Simulation summary

## Hf2CSb (P63/mmc)
HSE results
remark: doubtful: it includes the strain energy of another functional's geometry
ΔE_f: -0.8 eV/atom

## V2HfS4Se2 (P-3m1), same cell size and shape as TiV2S4Se2
HSE results
maximum local spin moment: 1.317 Bohr magnetons

## OsSrCs2O6 (Fm-3m)
HSE results
calculated minimum direct band gap: 2.309 eV

## FeAlB2O6 (R-3)
HISS results
remark: not the ground state
bulk modulus K: 226 GPa

## ordered CdSe0.5Te0.5 (Pmm2)
r²SCAN results
mean atomic volume: 32 Å³/atom

## Ag2GeSiS4 (Fmm2)
r²SCAN results
remark: without LO-TO splitting
top zone-centre optical mode: 523 cm-1

## GaInNAs (Pmc21)
GGA-PBEsol results
elastic Debye temperature θ_D: 327.9 K

## RhKSe2 (R-3m)
r²SCAN results
mean atomic volume: 23 Å³/atom

## Co4P4SeS3 (R3)
PET-OMat-S+D3(BJ) (machine-learned potential) results
polycrystalline transverse sound velocity: 4.645 km/s
elastic Debye temperature θ_D: 647.6 K

## 3R-TaSe2 (R3m)
HSE06+D3(BJ) results
lowest zone-center optical phonon frequency (negative if imaginary): 150.9 cm-1

## AlMg (Pm-3m)
HSEsol results
remark: without LO-TO splitting
top zone-centre optical mode: 271 cm-1

## ZnAgBa4 (P4/mmm)
r2SCAN+SOC results
electronic DOS in a window of about ±0.2 eV centered on the Fermi energy: 1.090 states/eV per atom